Computed values

Formula  Space group  Case  Theory  Remark  Result
gaseous TeH(NEtMe)  -  name: (ethylmethylamido)hydridotellurium  ωB97X-D3(BJ)  -  E_ZPE 3.207 eV
gaseous RuMeCl  -  name: chloro(methyl)ruthenium  ωB97M-V without VV10//ωB97X-D3(BJ)  not checked against measurements; a ground state's spin is unsure  average static electronic dipole polarizability 10.3 Å^3
amorphous ternary oxide containing gallium and zinc in a mole ratio of 1 to 5  -  Zn atom (neighbours O at 1.98, 2.03, 2.06 and 2.08 Å; H at 1.80 Å; nearest metal Zn at 2.86 Å; 1.8 Å from the defect) at interstitial H (charge 0; as H on metal; nearest metals Zn at 1.7 Å, Zn at 1.8 Å, Zn at 3.0 Å, Zn at 3.2 Å and Zn at 3.3 Å)  HSE06 on r2SCAN geometries  a learned potential made the glass; this form is never the stable one in HSE06  s-orbital spin population in the atom's PAW sphere -0.009 electrons; p-projected spin density integrated over the atomic PAW sphere 0.000 electrons; net spin of d character in the atom's projector augmented-wave sphere 0.049 electrons
HfN  Fm-3m  interstitial Si  RPBE on r2SCAN geometries  not checked against measurements; it pushes an atom of N off its site  Si defect formation energy (reference: elemental bulk Si) 6.89 eV